Simulation summary

Task: estimate the DFT (r2SCAN) result for MgV2O5 (Cmcm).
Answer: electron effective mass m* 2.71 m₀

Q: What does HSE12 give for Mn2C (Pnnm) (spins up-up-down-down)?
A: The net magnetization is 0.00 μ_B/atom.